Compound; Space group; Functional; Result
Mg2Rh3P; R-3m; DFT-r2SCAN; "minimum Rh–P interatomic distance 2.37 Å; minimum Mg–Rh interatomic distance 2.71 Å"
Tm2NiSn6 intermetallic; No. 65; DFT-r2SCAN; "minimum Ni–Sn interatomic distance 2.67 Å; d_NN(Sn–Sn) 2.94 Å; minimum Tm–Sn interatomic distance 3.14 Å"
EuSr2AsCl3; No. 123; r2SCAN+rVV10; "minimum Eu–As interatomic distance 3.00 Å; minimum Sr–Cl interatomic distance 3.00 Å"
SrPaNb2O8; I-4; DFT-r2SCAN; "minimum Nb–O interatomic distance 1.87 Å; minimum Pa–O interatomic distance 2.38 Å; minimum Sr–O interatomic distance 2.52 Å"
Na3Ce2NpSe6; C2/m; r2SCAN+rVV10; "minimum Np–Se interatomic distance 2.94 Å; minimum Ce–Se interatomic distance 2.97 Å; minimum Na–Se interatomic distance 3.03 Å"
Mg2Cu5Zn5 intermetallic; No. 47; DFT-r2SCAN; "minimum Cu–Zn interatomic distance 2.43 Å; d_NN(Cu–Cu) 2.49 Å; minimum Mg–Cu interatomic distance 2.85 Å"
Ca2MgIn3 intermetallic; No. 69; DFT-r2SCAN; "minimum Mg–In interatomic distance 2.84 Å; minimum Ca–In interatomic distance 3.42 Å"
CmTeCl; No. 129; r2SCAN+rVV10; "Cm–Cl nearest-neighbor distance 2.94 Å; Cm–Te nearest-neighbor distance 3.21 Å"